Simulation summary

CCSD(T)//PBE0-D3(BJ) run on gas-phase reaction Sr(OMe)2 → Sr(OMe) + OMe (remark: not checked against measurements) finished: bond strength as the dissociation enthalpy at T = 298 K = 381.4 kJ/mol